Formula, Space group, Case, Functional, Remark, Result
tetragonal ordered Zr₀.₈Ti₀.₂Zn, P4/mmm, -, DFT (PBEsol), -, isotropic shear modulus μ (Hill approximation) 47.22 GPa; Young's modulus (Voigt–Reuss–Hill average) 125.1 GPa; single-crystal elastic constant C11 147.6 GPa; single-crystal elastic constant C12 101.8 GPa; single-crystal elastic constant C13 106.3 GPa; single-crystal elastic constant C33 146.8 GPa
hexagonal Sn₂FeZr₆, P6̄2m, "neutral Snᵢ defect, 27-atom cell", DFT-LDA, -, electronic density of states near the Fermi level (within about 0.4 eV) 0.897 states/eV per atom
rhombohedral CoRu₃Y₂, R3̄m, "Hf_Y defect, 12.5% Hf", r2SCAN meta-GGA, -, unit-cell edge length a 5.264 Å; cell length c 12.71 Å; average distance from the impurity site to the 16 nearest atoms 3.065 Å; volume change per atom -1.305 %
monoclinic ordered Sn₀.₄Ge₀.₆, Cm, "Pb_Sn defect (next to 3 Ge and 1 Sn), 1 in 12", HSE06 hybrid DFT, -, electronic density of states near the Fermi level (within about 0.4 eV) 0.038 states/eV per atom
trigonal Zn₂SrF₆(112̄0) slab, P3̄1m, 8.0 Å film, r2SCAN meta-GGA, -, surface energy per unit area 0.63 J/m²
rhombohedral NbS₂, R3̄m, "2D sheet, 1 layer", DFT-LDA, -, electronic density of states near the Fermi level (within about 0.2 eV) 0.644 states/eV per atom
monoclinic WTaS₃Se, Pm, -, HSE12+SOC, -, electronic density of states near the Fermi level (within about 0.2 eV) 0.235 states/eV per atom
tetragonal Bi₂PdRuHf₂(010) slab, I4̄2d, 9.0 Å film, HISS+SOC, -, calculated energy band gap 0.21 eV
monoclinic V₂SnPtSe₈, C2/m, "2D sheet, 2 layers", DFT-LDA, "doubtful: the cells may differ in a second way, such as a distortion that only some of them made, so their differences needn't come from the stated change", electronic density of states near the Fermi level (within about 0.2 eV) 0.449 states/eV per atom; spin polarization P close to the Fermi level 77.85 %; largest atomic spin magnetic moment 1.181 μ_B
LaCe2Sn3Bi6, C2/m, -, HSE06 hybrid DFT, doubtful: it includes the strain energy of another functional's geometry, E_f -0.50 eV atom⁻¹
rhombohedral PdSrF₆, R3̄m, -, optB88-vdW, doubtful, me* 1.81 m₀
Ni(111) slab, -, 14.0 Å film, r2SCAN meta-GGA, -, electronic density of states near the Fermi level (within about 0.2 eV) 1.124 states/eV per atom; spin polarization P close to the Fermi level -73.84 %; largest atomic spin magnetic moment 0.798 μ_B
InGaZnO4, R3m, "Mg substituting for Ga, 1 in 4", mBEEF, -, total magnetic moment per cell 1 μ_B; largest atomic spin magnetic moment 0.162 μ_B
trigonal Ga₂B₄As₃Sb₃, P3m1, "neutral V_Sb defect (site 3 of 3), 36-atom cell, from the pure elements", r2SCAN meta-GGA, doubtful, E_form 2.41 eV
pyrite-type PdN₂, Pa3̄, "Y_Pd defect, 25% Y", DFT (PBEsol), -, calculated E_gap (HOMO-LUMO) 0.000 eV
monoclinic In₂Cu₆Au, C2/m, -, DFT-LDA, -, atomic volume 13.6 A^3/atom